Simulation summary

When an isolated Cu adatom on Co(0001) under 1.5% biaxial compressive strain is calculated with RPBE, the distance to the nearest Co atom (at the easiest hop's saddle) is 2.38 Å, the height above the clean surface's outermost atom (at the easiest hop's saddle) is 1.97 Å, the Bader charge (at the easiest hop's saddle) is 0.02 e and the magnitude of its Hirshfeld spin moment (at the easiest hop's saddle) is 0.06 μB.
We ran PBEsol on a single Cu adatom on 2 ML pseudomorphic Co/Cu(111) (remark: the added element's arrangement is assumed) and found that its distance to the nearest Co atom (at the easiest hop's saddle) is 2.30 Å, its height above the clean surface's outermost atom (at the easiest hop's saddle) is 1.84 Å, its Bader charge (at the easiest hop's saddle) is 0.01 e and its magnitude of its Hirshfeld spin moment (at the easiest hop's saddle) is 0.06 μB.